H in Rh with 8000 ppm of Cu impurities (+0.7 GPa, 145 °C) was studied in GGA-PBE (remark: positive pressure is hydrostatic tension), where its trap's binding energy equals 0.0545 eV.

H in a dilute Al–Sc alloy (2500 ppm Sc) at 105 °C was studied in LDA, where its trap's binding energy equals 0.302 eV and its log10 of the permeability in mol/(m s Pa^½) equals -15.69.